Q: What does r2SCAN shifted to the HSE06 gap give for GeV4Te4S4 (F-43m)?
A: The zero-frequency electronic refractive index is 4.07, the ion-clamped dielectric constant is 16.6, the refractive index at a wavelength of 589 nm is 3.74, the direct optical absorption onset E_onset at 1 μm⁻¹ is 0.37 eV, the computed absorption threshold measured from the band-gap energy is 0.10 eV and the direct optical absorption onset E_onset at 10 μm⁻¹ is 0.79 eV.

Q: What does r2SCAN shifted to the HSE06 gap give for MgCd2O3 (P-3m1)?
A: The zero-frequency electronic refractive index is 2.09, the ion-clamped dielectric constant is 4.37, the refractive index at a wavelength of 589 nm is 2.18, the long-wavelength refractive-index anisotropy is 0.056, the Δn at 589 nm is 0.061 and the direct optical absorption onset E_onset at 1 μm⁻¹ is 2.98 eV.

Task: estimate the r2SCAN+rVV10 shifted to the HSE06 gap result for NaNpCl5 (C2/c).
Answer: zero-frequency electronic refractive index 1.73, ion-clamped dielectric constant 2.98, refractive index at a wavelength of 589 nm 1.76, long-wavelength refractive-index anisotropy 0.078, Δn at 589 nm 0.085 and Abbe number Vd 28

Q: What does r2SCAN+rVV10 shifted to the HSE06 gap give for RbPuCl5 (C2/c)?
A: The zero-frequency electronic refractive index is 1.80, the ion-clamped dielectric constant is 3.25, the refractive index at a wavelength of 589 nm is 1.86, the long-wavelength refractive-index anisotropy is 0.093, the Δn at 589 nm is 0.097 and the direct optical absorption onset E_onset at 1 μm⁻¹ is 2.65 eV.

Task: estimate the r2SCAN+rVV10 shifted to the HSE06 gap result for TbTmGeCl2 (P3m1).
Answer: zero-frequency electronic refractive index 3.44, ion-clamped dielectric constant 11.9, refractive index at a wavelength of 589 nm 2.32, long-wavelength refractive-index anisotropy 1.132, Δn at 589 nm 0.971 and direct optical absorption onset E_onset at 1 μm⁻¹ 0.91 eV

Task: estimate the r2SCAN shifted to the HSE06 gap result for Sr2NCl (R-3m).
Answer: zero-frequency electronic refractive index 2.05, ion-clamped dielectric constant 4.20, refractive index at a wavelength of 589 nm 2.15, long-wavelength refractive-index anisotropy 0.006, Δn at 589 nm 0.004 and Abbe number Vd 12

Q: What does r2SCAN+rVV10 shifted to the HSE06 gap give for KCrP2Se2S5 (C2)?
A: The zero-frequency electronic refractive index is 2.39, the ion-clamped dielectric constant is 5.69, the refractive index at a wavelength of 589 nm is 2.55, the long-wavelength refractive-index anisotropy is 0.162, the Δn at 589 nm is 0.221 and the Abbe number Vd is 9.2.

Task: estimate the r2SCAN shifted to the HSE06 gap result for NaEuIrH6 (F-43m).
Answer: zero-frequency electronic refractive index 2.15, ion-clamped dielectric constant 4.63, refractive index at a wavelength of 589 nm 2.43, direct optical absorption onset E_onset at 1 μm⁻¹ 1.89 eV, computed absorption threshold measured from the band-gap energy 0.01 eV and direct optical absorption onset E_onset at 10 μm⁻¹ 1.93 eV

Task: estimate the r2SCAN+rVV10 shifted to the HSE06 gap result for Na2CeUSe4 (P2/m).
Answer: zero-frequency electronic refractive index 2.60, ion-clamped dielectric constant 6.74, refractive index at a wavelength of 589 nm 2.19, long-wavelength refractive-index anisotropy 0.506, Δn at 589 nm 0.315 and direct optical absorption onset E_onset at 1 μm⁻¹ 1.20 eV

Task: estimate the r2SCAN+U shifted to the HSE06 gap result for SrGaMoO5 (C2/c).
Answer: zero-frequency electronic refractive index 2.26, ion-clamped dielectric constant 5.09, refractive index at a wavelength of 589 nm 1.78, long-wavelength refractive-index anisotropy 0.418, Δn at 589 nm 1.224 and direct optical absorption onset E_onset at 1 μm⁻¹ 1.64 eV

Q: What does r2SCAN+rVV10 shifted to the HSE06 gap give for AuSeBr (Pnma)?
A: The zero-frequency electronic refractive index is 3.18, the ion-clamped dielectric constant is 10.1, the refractive index at a wavelength of 589 nm is 4.60, the long-wavelength refractive-index anisotropy is 0.295, the Δn at 589 nm is 0.391 and the direct optical absorption onset E_onset at 1 μm⁻¹ is 1.66 eV.

Q: What does r2SCAN shifted to the HSE06 gap give for Li2Sn(OH)6 (P21/c)?
A: The zero-frequency electronic refractive index is 1.59, the ion-clamped dielectric constant is 2.54, the refractive index at a wavelength of 589 nm is 1.61, the long-wavelength refractive-index anisotropy is 0.013, the Δn at 589 nm is 0.014 and the Abbe number Vd is 62.

Task: estimate the r2SCAN shifted to the HSE06 gap result for Y12SnSi4S28 (P1).
Answer: zero-frequency electronic refractive index 2.53, ion-clamped dielectric constant 6.38, refractive index at a wavelength of 589 nm 2.67, long-wavelength refractive-index anisotropy 0.011, Δn at 589 nm 0.007 and direct optical absorption onset E_onset at 1 μm⁻¹ 2.74 eV

Q: What does r2SCAN shifted to the HSE06 gap + SOC give for Tl2Y2Te3S (P3m1)?
A: The zero-frequency electronic refractive index is 2.93, the ion-clamped dielectric constant is 8.61, the refractive index at a wavelength of 589 nm is 3.39, the long-wavelength refractive-index anisotropy is 0.137, the Δn at 589 nm is 0.155 and the direct optical absorption onset E_onset at 1 μm⁻¹ is 2.44 eV.

Q: What does r2SCAN shifted to the HSE06 gap give for Tl2CuAsO4 (P21)?
A: The zero-frequency electronic refractive index is 2.13, the ion-clamped dielectric constant is 4.54, the refractive index at a wavelength of 589 nm is 2.23, the long-wavelength refractive-index anisotropy is 0.066, the Δn at 589 nm is 0.096 and the Abbe number Vd is 15.

Task: estimate the r2SCAN+rVV10 shifted to the HSE06 gap result for Rb4AgAuSb2 (C2/m).
Answer: zero-frequency electronic refractive index 2.62, ion-clamped dielectric constant 6.88, refractive index at a wavelength of 589 nm 3.33, long-wavelength refractive-index anisotropy 0.554, Δn at 589 nm 1.007 and direct optical absorption onset E_onset at 1 μm⁻¹ 2.22 eV

Task: estimate the r2SCAN+rVV10 shifted to the HSE06 gap result for RbLiSnAs2 (C2/m).
Answer: zero-frequency electronic refractive index 2.93, ion-clamped dielectric constant 8.58, refractive index at a wavelength of 589 nm 3.03, long-wavelength refractive-index anisotropy 0.534, Δn at 589 nm 0.278 and direct optical absorption onset E_onset at 1 μm⁻¹ 0.69 eV

Task: estimate the r2SCAN+rVV10 shifted to the HSE06 gap result for Cs3AsS4 (I-43m).
Answer: zero-frequency electronic refractive index 1.93, ion-clamped dielectric constant 3.72, refractive index at a wavelength of 589 nm 1.99, Abbe number Vd 19, direct optical absorption onset E_onset at 1 μm⁻¹ 3.76 eV and computed absorption threshold measured from the band-gap energy 0.32 eV

Task: estimate the r2SCAN shifted to the HSE06 gap result for Mg4As2O (I4/mmm).
Answer: zero-frequency electronic refractive index 2.82, ion-clamped dielectric constant 7.95, refractive index at a wavelength of 589 nm 3.11, long-wavelength refractive-index anisotropy 0.011, Δn at 589 nm 0.006 and direct optical absorption onset E_onset at 1 μm⁻¹ 2.72 eV

Q: What does r2SCAN shifted to the HSE06 gap give for Sr3LuIrO6 (R-3c)?
A: The zero-frequency electronic refractive index is 2.08, the ion-clamped dielectric constant is 4.34, the refractive index at a wavelength of 589 nm is 2.14, the long-wavelength refractive-index anisotropy is 0.136, the Δn at 589 nm is 0.158 and the Abbe number Vd is 26.

Q: What does r2SCAN+rVV10 shifted to the HSE06 gap give for RbKThBr6 (P-31c)?
A: The zero-frequency electronic refractive index is 1.67, the ion-clamped dielectric constant is 2.80, the refractive index at a wavelength of 589 nm is 1.70, the long-wavelength refractive-index anisotropy is 0.009, the Δn at 589 nm is 0.010 and the Abbe number Vd is 34.

Q: What does r2SCAN shifted to the HSE06 gap give for BaCeBS4 (P21/m)?
A: The zero-frequency electronic refractive index is 2.18, the ion-clamped dielectric constant is 4.76, the refractive index at a wavelength of 589 nm is 2.24, the long-wavelength refractive-index anisotropy is 0.045, the Δn at 589 nm is 0.049 and the Abbe number Vd is 28.

Q: What does r2SCAN shifted to the HSE06 gap give for Na3LiZnRuO6 (C2)?
A: The zero-frequency electronic refractive index is 4.17, the ion-clamped dielectric constant is 17.4, the refractive index at a wavelength of 589 nm is 1.95, the long-wavelength refractive-index anisotropy is 3.466, the Δn at 589 nm is 0.716 and the direct optical absorption onset E_onset at 1 μm⁻¹ is 0.63 eV.

Task: estimate the r2SCAN+rVV10 shifted to the HSE06 gap result for Cs3TlMg2Br8 (P-3m1).
Answer: zero-frequency electronic refractive index 1.73, ion-clamped dielectric constant 3.00, refractive index at a wavelength of 589 nm 1.77, long-wavelength refractive-index anisotropy 0.049, Δn at 589 nm 0.053 and Abbe number Vd 28

Task: estimate the r2SCAN shifted to the HSE06 gap result for BiCuF5 (C2/c).
Answer: zero-frequency electronic refractive index 1.61, ion-clamped dielectric constant 2.59, refractive index at a wavelength of 589 nm 1.63, long-wavelength refractive-index anisotropy 0.112, Δn at 589 nm 0.129 and Abbe number Vd 39

Task: estimate the r2SCAN shifted to the HSE06 gap result for Cu2CdSiSeS3 (Cm).
Answer: zero-frequency electronic refractive index 2.55, ion-clamped dielectric constant 6.52, refractive index at a wavelength of 589 nm 2.80, long-wavelength refractive-index anisotropy 0.051, Δn at 589 nm 0.079 and direct optical absorption onset E_onset at 1 μm⁻¹ 2.17 eV

Q: What does r2SCAN+U+rVV10 shifted to the HSE06 gap give for V(NH3)3F3 (P21/c)?
A: The zero-frequency electronic refractive index is 1.52, the ion-clamped dielectric constant is 2.30, the refractive index at a wavelength of 589 nm is 1.53, the long-wavelength refractive-index anisotropy is 0.018, the Δn at 589 nm is 0.018 and the Abbe number Vd is 66.

Task: estimate the r2SCAN+U shifted to the HSE06 gap result for Sr2NiIrO6 (P1).
Answer: zero-frequency electronic refractive index 2.52, ion-clamped dielectric constant 6.37, refractive index at a wavelength of 589 nm 3.07, long-wavelength refractive-index anisotropy 0.066, Δn at 589 nm 0.314 and direct optical absorption onset E_onset at 1 μm⁻¹ 2.01 eV

Task: estimate the r2SCAN+rVV10 shifted to the HSE06 gap result for IrAsS4 (C2/m).
Answer: zero-frequency electronic refractive index 3.42, ion-clamped dielectric constant 11.7, refractive index at a wavelength of 589 nm 4.28, long-wavelength refractive-index anisotropy 0.741, Δn at 589 nm 1.521 and direct optical absorption onset E_onset at 1 μm⁻¹ 1.60 eV

Task: estimate the r2SCAN shifted to the HSE06 gap result for Sr4GeN4 (C2/c).
Answer: zero-frequency electronic refractive index 2.34, ion-clamped dielectric constant 5.49, refractive index at a wavelength of 589 nm 2.56, long-wavelength refractive-index anisotropy 0.063, Δn at 589 nm 0.149 and direct optical absorption onset E_onset at 1 μm⁻¹ 2.43 eV

Q: What does r2SCAN+rVV10 shifted to the HSE06 gap give for MgCdSe2 (Pc)?
A: The zero-frequency electronic refractive index is 2.37, the ion-clamped dielectric constant is 5.60, the refractive index at a wavelength of 589 nm is 2.57, the long-wavelength refractive-index anisotropy is 0.060, the Δn at 589 nm is 0.096 and the direct optical absorption onset E_onset at 1 μm⁻¹ is 2.29 eV.

Q: What does r2SCAN shifted to the HSE06 gap + SOC give for AgBiW2O8 (C2/m)?
A: The zero-frequency electronic refractive index is 2.29, the ion-clamped dielectric constant is 5.23, the refractive index at a wavelength of 589 nm is 2.38, the long-wavelength refractive-index anisotropy is 0.112, the Δn at 589 nm is 0.135 and the Abbe number Vd is 19.